DFT results

Compound & Space group & System & Theory & Remark & Result \\
\hline
LaCu$_6$Si$_2$ & P4/mmm & - & OFR2 & - & DOS near E$_F$ (about ±0.4 eV) 0.366 states/eV per atom \\
Nb3WSi2C6 & P3m1 & neutral C vacancy (site 1 of 6), 36-atom cell, from the pure elements & rev-vdW-DF2 & doubtful: it includes the strain energy of another functional's geometry & formation energy 1.2 eV \\